{"formula": "potassium lithium chromium oxide KLiCrO4", "sg": "I-4, No. 82", "xc": "HSE06", "lattice constant a [Å]": 5.553, "unit-cell edge length c [Å]": 8.009, "ρ [g cm⁻³]": 2.179, "nearest-neighbor distance averaged over all atoms [Å]": 1.837, "minimum atomic pair distance r_min [Å]": 1.625}
{"formula": "intermetallic Ta3Co", "sg": "Pm-3n, No. 223", "case": "Au_Co, 1 in every 8 substituted", "xc": "r²SCAN", "lattice constant a [Å]": 5.072, "avg. dopant–NN distance (12 neighbors) [Å]": 2.897, "relative change in volume per atom [%]": 1.302}
{"formula": "Hf3Ge", "sg": "P1", "case": "Al substituting for Ge, 1 in 8", "xc": "r²SCAN", "lattice constant a [Å]": 5.448, "cell parameter along the b axis [Å]": 8.197, "unit-cell edge length c [Å]": 8.218, "avg. dopant–NN distance (9 neighbors) [Å]": 2.851, "relative change in volume per atom [%]": 0.448}
{"formula": "chalcopyrite CuBS2", "case": "Ti_Cu, with 10% titanium", "xc": "r²SCAN", "lattice constant a [Å]": 5.029, "unit-cell edge length c [Å]": 9.009, "avg. dopant–NN distance (4 neighbors) [Å]": 2.376, "relative change in volume per atom [%]": 1.306}